DFT results

| Crystal | Space group | Functional | Volume [Å³/atom] |
|---|---|---|---|
| monoclinic Mg2Si3O8 | C2/m | HSE06 | 9.0 |
| monoclinic TiSi2O6 | Cc | MACE-MPA-0 (machine-learned potential) | 15.5 |
| monoclinic Ni5Cu6 | C2/m | SevenNet-0 (machine-learned potential) | 11.3 |
| rhombohedral ScCu4P2 | R-3m | PBEsol | 13.1 |
| tetragonal TbZrSb | I4/mmm | r2SCAN | 25.6 |
| rhombohedral CdZn2S2Se | R3m | LDA | 21.6 |
| triclinic SnPtTe2S2 | P-1 | r2SCAN+rVV10 | 25.2 |
| tetragonal FeRuCo4Ga8 | P4/mmm | PBEsol | 13.3 |
| Y3Au5 | P-62m | PET-OMat-S (machine-learned potential) | 22.5 |
| rhombohedral Ba3WO6 | R-3 | PET-MAD-S 1.6+D3(BJ) (machine-learned potential) | 18.2 |
| orthorhombic Zr2Ag4Zn3 | Fmmm | SevenNet-l3i5 (machine-learned potential) | 17.7 |
| orthorhombic Zr2RuRh | Amm2 | HSE06 | 17.6 |
| orthorhombic CoPd2Cu3Sn2 | Pmmm | HSE06 | 14.5 |
| rhombohedral AgSnCl3 | R-3 | PBEsol | 26.4 |
| GaAl2N3 | Cc | r2SCAN | 10.7 |
| orthorhombic HfAgAu3 | Amm2 | r2SCAN | 18.2 |